DFT results

When CsCuCdSeS [C2/m] is calculated with r2SCAN+rVV10, the V/N is 28 Å³ per atom.
We ran r²SCAN on Ta$_{2}$NbP(010) [Cmcm] (9.6 Å film) and found that its calculated VBM–CBM gap is 0.0 eV.
When a neutral Va$_{\mathrm{Cu}}$ center (4-fold site) in CaCu$_{2}$Al$_{2}$ [I4/mmm] (30-atom cell, from the pure elements) is calculated with MACE-MPA-0 (machine-learned potential), the ΔE$_{f}$ is 0.6 eV.
When pyrite-type GeN$_{2}$(001) (9.4 Å film) is calculated with LDA, the EA is 4.1 eV.